First-principles data

formula; case; method; remark; result
amorphous In-Ga-Zn oxide (In:Ga:Zn = 2:3:1); "Ga atom (neighbours O at 1.83, 1.90, 1.90, 1.98 and 2.02 Å; nearest metal Ga at 2.77 Å; 2.55 Å from the defect) at interstitial H (charge +1; as a hydroxyl; nearest metals Ga at 2.5 Å, Ga at 2.6 Å, Ga at 2.6 Å, Zn at 2.7 Å and In at 2.8 Å)"; DFT-r2SCAN; "such values missed their lab check; a learned potential made the glass"; "⁷¹Ga quadrupolar coupling constant C_Q -4.8 MHz; quadrupolar asymmetry parameter η_Q 0.50"
w-aluminum nitride; Ti_Al-Y_Al pair, 0 charge state, S = 1/2, symmetry close to Cs; r2SCAN on HSE06 geometries; -; "total aluminum spin population 0.06 electrons; total nitrogen spin population 0.12 electrons; total titanium spin population 0.79 electrons; total yttrium spin population 0.04 electrons"
H/Ge(111) at a coverage of one H on every top-layer Ge atom; "etch step (*Ge)GeF3 → *GeF + GeF2(g) (GeF2 leaving; once the site has reacted with 2 HF), simulation cell of 1.25 nm²"; rev-vdW-DF2//r2SCAN+rVV10; r2SCAN+rVV10 missed its lab check on barriers; "ΔE‡ 0.70 eV; overall reaction barrier, taken as the greatest climb from any state to a later one on the energy profile including desorption 0.73 eV"
180° (11-20) wall in R3c-structured LiTaO3; 180° Y wall under -2% basal-plane biaxial strain; r2SCAN+rVV10; not checked against measurements; activationless field for motion of the whole domain wall at 0 K 5.5 MV/cm